Computed values

With r2SCAN+rVV10 with independent particles and HSE06's gap, at 589 nm, we obtain for gallium monosulfide [C2/m] (gap: HSE06, wavelength: 589, thickness: 500) an index of refraction at λ = 589 nm (if hν is below the direct bandgap) of 2.58 and an optical birefringence at λ = 589 nm (provided ħω is below the direct bandgap) of 0.267.

With r2SCAN+rVV10, we obtain for Ca<sub>3</sub>SnSe<sub>4</sub> [Pm-3m] an electron DOS mass of 0.61 m_e, a smallest principal value of the conduction-band effective mass tensor of 0.19 m_e, a m*<sub>e</sub> along the heaviest axis of 0.19 m_e, a splitting between the lowest and next conduction bands at the conduction band minimum of 0.00 eV, a DOS effective mass m<sub>d</sub>* for holes of 0.03 m_e and a minimum eigenvalue of the hole effective-mass tensor of 0.04 m_e.

Calculations on RbK3Nb3SbO12 [Cm] with r2SCAN yield a formation energy per atom of -2.50 eV per atom.

With r2SCAN, we obtain for ReAlSi [Cmcm] a m<sub>h</sub>* along the heaviest direction of 19.44 m_e, a DOS effective mass m<sub>d</sub>* for holes of 0.76 m_e, a vertical energy spacing from the valence band edge to the next band below of 0.79 eV, a smallest energy separation to the next band among states near the valence band maximum of 0.71 eV, an electron vs. hole anisotropy contrast of 30.6 and a larger of the average electron and hole effective masses of 0.47 m_e.